Compound	Functional	Remark	Result
amorphous Si60Ba40 oxide	r2SCAN+rVV10	a learned potential made the glass	average Born effective charge of Ba 2.63 e; average Born effective charge of O -1.82 e; average Born effective charge of Si 3.10 e
a-Ba0.39Al0.33Si0.18B0.1O0.79N0.41	r2SCAN+rVV10	a learned potential made the glass	average Born effective charge of Al 2.48 e; average Born effective charge of B 1.54 e; average Born effective charge of Ba 2.63 e; average Born effective charge of N -2.30 e; average Born effective charge of O -2.03 e; average Born effective charge of Si 2.91 e